Simulation summary

At the r2SCAN+rVV10 level, S3 Te1 Tl2 in Pnma shows a mean Bader charge on thallium atoms of 0.62 e, a mean Bader charge on tellurium atoms of 1.17 e and a mean Bader charge on sulfur atoms of -0.80 e.
According to r2SCAN, tetragonal SiS2 in I-42d has a mean Bader charge on silicon atoms of 2.67 e and a mean Bader charge on sulfur atoms of -1.33 e.
According to r2SCAN, LaNiRhB2C in I-4m2 has a mean Bader charge on lanthanum atoms of 1.70 e, a mean Bader charge on nickel atoms of -0.05 e, a mean Bader charge on rhodium atoms of -0.52 e, a mean Bader charge on boron atoms of 0.62 e and a mean Bader charge on carbon atoms of -2.37 e.
According to r2SCAN+rVV10, Pt1 Te5 Y6 in C2/m has a mean Bader charge on yttrium atoms of 1.72 e, a mean Bader charge on platinum atoms of -3.08 e and a mean Bader charge on tellurium atoms of -1.45 e.
At the r2SCAN+rVV10 level, K3Na3CdCl8 in R-3m shows a mean Bader charge on potassium atoms of 0.85 e, a mean Bader charge on sodium atoms of 0.88 e, a mean Bader charge on cadmium atoms of 1.21 e and a mean Bader charge on chlorine atoms of -0.80 e.
According to r2SCAN, Mo3B in Cmcm has a mean Bader charge on molybdenum atoms of 0.36 e and a mean Bader charge on boron atoms of -1.09 e.
At the r2SCAN level, Cu1 Ge3 Sr2 Zn4 in P-4m2 shows a mean Bader charge on strontium atoms of 1.37 e, a mean Bader charge on copper atoms of -0.31 e, a mean Bader charge on zinc atoms of 0.02 e and a mean Bader charge on germanium atoms of -0.84 e.
According to r2SCAN, Cd1 O3 Ti1 in Pna21 has a mean Bader charge on cadmium atoms of 1.36 e, a mean Bader charge on titanium atoms of 2.35 e and a mean Bader charge on oxygen atoms of -1.24 e.
At the r2SCAN level, C49 ZrSi2 shows a mean Bader charge on zirconium atoms of 1.43 e and a mean Bader charge on silicon atoms of -0.71 e.
At the r2SCAN level, Bi2 Li4 O5 in P-1 shows a mean Bader charge on lithium atoms of 0.89 e, a mean Bader charge on bismuth atoms of 1.67 e and a mean Bader charge on oxygen atoms of -1.38 e.
At the r2SCAN level, Ir1 N1 Pt1 Sr2 in P4/mmm shows a mean Bader charge on strontium atoms of 1.43 e, a mean Bader charge on iridium atoms of -0.16 e, a mean Bader charge on platinum atoms of -1.39 e and a mean Bader charge on nitrogen atoms of -1.31 e.
According to r2SCAN, Mg2 Ni5 P3 in Cmc21 has a mean Bader charge on magnesium atoms of 1.66 e, a mean Bader charge on nickel atoms of -0.12 e and a mean Bader charge on phosphorus atoms of -0.90 e.
According to r2SCAN, ZrNb2Al4 in I4/mmm has a mean Bader charge on zirconium atoms of 1.34 e, a mean Bader charge on niobium atoms of 0.06 e and a mean Bader charge on aluminum atoms of -0.36 e.
According to r2SCAN+rVV10, Cl3 F4 Mn1 in P-1 has a mean Bader charge on manganese atoms of 2.17 e, a mean Bader charge on chlorine atoms of 0.09 e and a mean Bader charge on fluorine atoms of -0.61 e.
At the r2SCAN level, Li1 O6 Rb1 V2 in C2/c shows a mean Bader charge on rubidium atoms of 0.89 e, a mean Bader charge on lithium atoms of 0.91 e, a mean Bader charge on vanadium atoms of 2.27 e and a mean Bader charge on oxygen atoms of -1.06 e.
According to r2SCAN, Ca3Mg2Al4 in C2/m has a mean Bader charge on calcium atoms of 1.26 e, a mean Bader charge on magnesium atoms of 1.18 e and a mean Bader charge on aluminum atoms of -1.54 e.
According to r2SCAN+U, CsCuAsO4 in C2/m has a mean Bader charge on cesium atoms of 0.90 e, a mean Bader charge on copper atoms of 1.22 e, a mean Bader charge on arsenic atoms of 2.78 e and a mean Bader charge on oxygen atoms of -1.22 e.
At the r2SCAN level, B3 O5 Rb1 in P212121 shows a mean Bader charge on rubidium atoms of 0.90 e, a mean Bader charge on boron atoms of 2.43 e and a mean Bader charge on oxygen atoms of -1.64 e.
According to r2SCAN+rVV10, As2 K3 S8 Sm1 in C2/c has a mean Bader charge on potassium atoms of 0.84 e, a mean Bader charge on samarium atoms of 1.97 e, a mean Bader charge on arsenic atoms of 1.21 e and a mean Bader charge on sulfur atoms of -0.86 e.
According to r2SCAN, As2 Hf1 Rh7 in I4/mmm has a mean Bader charge on hafnium atoms of 1.83 e, a mean Bader charge on rhodium atoms of -0.31 e and a mean Bader charge on arsenic atoms of 0.17 e.
At the r2SCAN+rVV10 level, Cl5 Cs1 In4 in C2/m shows a mean Bader charge on cesium atoms of 0.85 e, a mean Bader charge on indium atoms of 0.77 e and a mean Bader charge on chlorine atoms of -0.79 e.
At the r2SCAN level, rocksalt YbS shows a mean Bader charge on ytterbium atoms of 1.53 e and a mean Bader charge on sulfur atoms of -1.53 e.
At the r2SCAN level, Sn21O6(OH)14Cl16 in R32 shows a mean Bader charge on tin atoms of 1.40 e, a mean Bader charge on oxygen atoms of -1.30 e, a mean Bader charge on hydrogen atoms of 0.60 e and a mean Bader charge on chlorine atoms of -0.73 e.
At the r2SCAN level, O1 S2 Tm2 in P21/c shows a mean Bader charge on thulium atoms of 2.06 e, a mean Bader charge on oxygen atoms of -1.42 e and a mean Bader charge on sulfur atoms of -1.35 e.
At the r2SCAN level, Sc3Ir5Si2 in P4/mbm shows a mean Bader charge on scandium atoms of 1.69 e, a mean Bader charge on iridium atoms of -1.55 e and a mean Bader charge on silicon atoms of 1.35 e.
At the r2SCAN+rVV10 level, Ni1 Pd1 Ta1 Te3 in P21/m shows a mean Bader charge on nickel atoms of -0.26 e, a mean Bader charge on palladium atoms of -0.33 e, a mean Bader charge on tantalum atoms of 1.41 e and a mean Bader charge on tellurium atoms of -0.27 e.
According to r2SCAN+rVV10, C2 Dy7 I12 O1 in P-1 has a mean Bader charge on dysprosium atoms of 1.79 e, a mean Bader charge on carbon atoms of -1.51 e, a mean Bader charge on oxygen atoms of -1.41 e and a mean Bader charge on iodine atoms of -0.67 e.
According to r2SCAN, Cs3 O4 Pt1 in I4/mmm has a mean Bader charge on cesium atoms of 0.86 e, a mean Bader charge on platinum atoms of 1.38 e and a mean Bader charge on oxygen atoms of -0.99 e.
According to r2SCAN+rVV10, Ag2 La6 N1 O1 in P21/c has a mean Bader charge on lanthanum atoms of 1.18 e, a mean Bader charge on silver atoms of -1.90 e, a mean Bader charge on oxygen atoms of -1.46 e and a mean Bader charge on nitrogen atoms of -1.84 e.
At the r2SCAN+rVV10 level, Be2 Cl6 Li1 Rb1 in R-3 shows a mean Bader charge on rubidium atoms of 0.88 e, a mean Bader charge on lithium atoms of 0.92 e, a mean Bader charge on beryllium atoms of 1.72 e and a mean Bader charge on chlorine atoms of -0.87 e.
At the r2SCAN level, Y2Cu4AlSi3 in P-4m2 shows a mean Bader charge on yttrium atoms of 1.71 e, a mean Bader charge on copper atoms of -0.82 e, a mean Bader charge on aluminum atoms of 1.56 e and a mean Bader charge on silicon atoms of -0.56 e.
According to r2SCAN, pyrochlore Sc2Si2O7 in Fd-3m has a mean Bader charge on scandium atoms of 2.12 e, a mean Bader charge on silicon atoms of 3.34 e and a mean Bader charge on oxygen atoms of -1.56 e.